We ran r2SCAN on r2SCAN+rVV10 geometries on an unsupported 8-cation-layer ZrO<sub>2</sub> (112) slab cleaved from the tetragonal P42/nmc phase (bare slab, lateral cell dimensions optimized, areas based on the original cut, indices in the 3.6 × 3.6 × 5.2 Å basis) (remark: not checked against measurements) and found that its energy of the crystal that it was cut from relative to the bulk monoclinic (P21/c) phase is 79.8 meV per cation.
We ran HSE06 on N occupying the oxygen site in underdense a-InGaZnO<sub>4</sub> (ρ = 5.24 g cm⁻³) (oxygen position formerly bound to one gallium (1.87 Å) and two indium atoms (2.11, 2.15 Å)) (remark: a learned potential made the glass; not checked against measurements, and a related check on crystals missed; a single hole may be bound too weakly; one site in one model) and found that its transition level below conduction band (+1/0) is 0.97 eV, its transition level below conduction band (0/-1) is 1.37 eV, its transition level above valence band (+1/0) is 1.57 eV and its transition level above valence band (0/-1) is 1.18 eV.
We ran r2SCAN with HSE06 band edges on interstitial Cu in ZrSiO4 [I41/amd] (remark: a lower state may be missing; less sure for a partly filled d or f shell; the carriers may be the host's own; the host's gap may be too narrow) and found that its transition level above valence band (+2/+1) is 2.07 eV and its transition level below conduction band (+2/+1) is 4.37 eV.
We ran PBEsol on r2SCAN+rVV10 geometries on a slab model of the orthorhombic Pca21 HfO<sub>2</sub> (001) surface (free-standing, 6 cation layers) (polar axis c, with 2 × (OH⁻ added on the positive face and H⁺ added on the negative face) per 26 Å² cell, faces named by its polarization as cut) (remark: not checked against measurements) and found that its energy of the crystal that it was cut from relative to the bulk monoclinic (P21/c) phase is 60.0 meV per cation.